Simulation summary

When YRuGeSb [Immm] is calculated with r²SCAN, the crystallographic density Dx is 7.63 g/cm³, the cohesive energy Ec is 4.83 eV per atom and the density of states at the Fermi level is 0.447 per eV per atom. When ZnGaPS [Pmn21] is calculated with HSE06, the computed Eg^dir is 2.76 eV, the crystallographic density Dx is 4.06 g/cm³ and the decomposition energy (negative if stable) is 29 meV/atom. When LaMgSnH [P-6m2] is calculated with r2SCAN with independent particles and G0W0's gap, the independent-particle electronic dielectric constant is 17.90. When CsInW2O8 [P-3] is calculated with r²SCAN, the crystallographic density Dx is 5.17 g/cm³, the decomposition energy (negative if stable) is 23 meV/atom and the cohesive energy Ec is 5.74 eV per atom. We ran r2SCAN+rVV10 on ScBr2F [Immm] and found that its net magnetic moment μ is 0.00 μB/atom. We ran r2SCAN+rVV10 on Li2Ti3S6 [R-3] and found that its E_f is -1.64 eV per atom. When BiF3 [P6_3/mmc] is calculated with PBEsol, the computed band-gap energy is 5.20 eV. We ran DD-r2SCANH with spin-orbit coupling on Ba2LaTaO6 [C2/m] and found that its computed band-gap energy is 6.02 eV. When CsKWO4 [Cmcm] is calculated with r²SCAN, the computed Eg^dir is 4.94 eV. We ran DD-r2SCANH on LiScP2O7 [P2_1] and found that its Eg^dir − Eg (DD-r2SCANH) is 0.13 eV. When Ba2Ge5Si3O18 [P-6] is calculated with r2SCAN+rVV10, the mean atomic volume is 13.4 A^3/atom. When V2BS [P6_3/mmc] is calculated with r²SCAN, the crystallographic density Dx is 5.22 g/cm³, the decomposition energy (negative if stable) is 284 meV/atom, the cohesive energy Ec is 5.46 eV per atom and the density of states at the Fermi level is 0.49 per eV per atom. We ran r²SCAN on La2RuAlSi [Imm2] and found that its E_f is -0.54 eV per atom. When TlSnF3 [Amm2] is calculated with r2SCAN+rVV10, the net magnetic moment μ is 0.00 μB/atom. We ran r²SCAN on CdReCO6 [P-1] and found that its E_f is -1.53 eV per atom. We ran r²SCAN on LiLaAl2 [Fm-3m] and found that its mean atomic volume is 22.7 A^3/atom.